First-principles data

Within optB86b-vdW, RbSrBr3 (space group Cmcm) is found to have a mass density of 3.79 g/cm³ and a signed distance to the hull of all other phases (positive above) of 17 meV/atom.
B3 Bi1 Cl1 S4 (space group P-1) was studied in r2SCAN+rVV10, where its mass density equals 4.05 g/cm³, its signed distance to the hull of all other phases (positive above) equals 58 meV/atom and its cohesive energy equals 4.44 eV per atom.
Within r²SCAN, Cu2 K3 O4 (space group Cmcm) is found to have a mass density of 3.49 g/cm³, a signed distance to the hull of all other phases (positive above) of 9 meV/atom and a cohesive energy of 3.62 eV per atom.
Within r²SCAN, Ba1 Ni1 O4 Pr1 (space group P4/nmm) is found to have a mass density of 6.57 g/cm³, a signed distance to the hull of all other phases (positive above) of 73 meV/atom and a Fermi-level density of states of 0.35 per eV per atom.
Within r2SCAN+rVV10, I12 Ni1 Sc7 (space group R-3) is found to have a mass density of 4.91 g/cm³, a signed distance to the hull of all other phases (positive above) of -12 meV/atom and a cohesive energy of 3.86 eV per atom.
Within GGA-PBE, NaNiTiCl7 (space group C2/m) is found to have a mass density of 1.96 g/cm³, a signed distance to the hull of all other phases (positive above) of 89 meV/atom and a cohesive energy of 3.42 eV per atom.
C2 Cu1 S2 (space group P6/mmm) was studied in r2SCAN+rVV10, where its mass density equals 3.28 g/cm³, its signed distance to the hull of all other phases (positive above) equals 182 meV/atom, its cohesive energy equals 5.09 eV per atom and its Fermi-level density of states equals 0.22 per eV per atom.
ordered Ga0.5Al0.5As (space group Pna21) was studied in r²SCAN, where its mass density equals 4.48 g/cm³, its signed distance to the hull of all other phases (positive above) equals 13 meV/atom and its cohesive energy equals 3.57 eV per atom.